Simulation summary

When rock-salt hafnium monocarbide in Fm-3m is calculated with RPBE, the volume is 13 Å³ per atom.